Q: What does rVV10 give for Ge2SbInTe5 [No. 156] (+2.4% biaxial strain parallel to (0001))?
A: The atomic volume is 31.8 Å3/atom.

Q: What does SevenNet-l3i5 (machine-learned potential) give for NaAl2NbO6 [No. 99]?
A: The atomic volume is 13.0 Å3/atom.

Task: estimate the AM05 result for B20 CoSi [P213].
Answer: atomic volume 10.5 Å3/atom

Q: What does PBE give for GeSiCSn [Cm]?
A: The atomic volume is 19.3 Å3/atom.

Q: What does PBE give for VMnNiSi [No. 119] (under an applied pressure of 16 GPa)?
A: The atomic volume is 10.8 Å3/atom.

Q: What does PBEsol give for Ge7Si5 [No. 156] (-1.5% biaxial strain parallel to (10-10))?
A: The atomic volume is 21.2 Å3/atom.

Task: estimate the PET-OMAD-S (machine-learned potential) result for CsRbCu2Hf2N4 [No. 121] (+1.5% biaxial strain parallel to (001)).
Answer: atomic volume 18.9 Å3/atom

Q: What does MACE-MPA-0 (machine-learned potential) give for Li3SbS4 (lithium thioantimonate) [No. 217]?
A: The atomic volume is 19.8 Å3/atom.